Simulation summary

1. BN on Mo(321): rev-vdW-DF2 (remark: this method missed its lab check) ΔE<sub>f</sub> (vs. BH<sub>3</sub>(g), NH<sub>3</sub>(g), H<sub>2</sub>(g)) -2.85 eV
2. CH<sub>3</sub>CH<sub>2</sub>CH<sub>2</sub>CH<sub>2</sub>/Mo<sub>3</sub>Si(110) (Si-terminated): rev-vdW-DF2 (remark: this method missed its lab check) ΔE<sub>form</sub> (ref. CH<sub>4</sub>(g) and H<sub>2</sub>(g)) 1.76 eV
3. CHCHCHCHCCHC on Rh(111): RPBE//rev-vdW-DF2 (remark: the same calculation in rev-vdW-DF2 missed its lab check) ΔE<sub>form</sub> (ref. CH<sub>4</sub>(g) and H<sub>2</sub>(g)) 9.04 eV
4. N_O defect in melt-quenched amorphous InGaZnO<sub>4</sub> (quench rate: 270 K/ps), O position with first-shell Ga at 1.83, 1.99 Å and In at 2.21, 2.45 Å in the undefected host, E<sub>F</sub> at the CB minimum, (1/2)N<sub>2</sub> and (1/2)O<sub>2</sub> as energy references: HISS (remark: a learned potential made the glass; not checked against measurements, and a related check on crystals missed; one site in one model; may include the glass's own relaxation) defect formation energy, q = +1 6.52 eV, defect formation energy, q = -1 3.56 eV
5. CH<sub>3</sub>N(CH<sub>2</sub>)CH<sub>3</sub> adsorbed on NiAl(110) exposing both Al and Ni atoms: RPBE//rev-vdW-DF2 (remark: the same calculation in rev-vdW-DF2 missed its lab check) ΔE<sub>f</sub> (vs. CH<sub>4</sub>(g), NH<sub>3</sub>(g), H<sub>2</sub>(g)) 3.94 eV
6. atomic H adsorbed on Ru(0001) precovered with 2.9 tmm per nm², 1.02 nm² cell, tmm: trimethylenemethane: RPBE//rev-vdW-DF2 (remark: the same calculation in rev-vdW-DF2 missed its lab check on clean surfaces) formation energy relative to H<sub>2</sub>(g) -0.19 eV, change in adsorption energy relative to the clean surface (positive = weaker binding) 0.28 eV
7. Ni(CO)<sub>3</sub> adsorbed on NiSi(111) exposing both Ni and Si atoms: rev-vdW-DF2 (remark: this method missed its lab check; some starts fell apart, so it may be short-lived) formation energy relative to Ni(s), CH<sub>4</sub>(g), H<sub>2</sub>O(g) and H<sub>2</sub>(g) 4.58 eV
8. atomic P adsorbed on Si-terminated C54-TiSi2(111): optB88-vdW//rev-vdW-DF2 (remark: the same calculation in rev-vdW-DF2 missed its lab check) ΔE<sub>form</sub> (ref. PH<sub>3</sub>(g) and H<sub>2</sub>(g)) -0.76 eV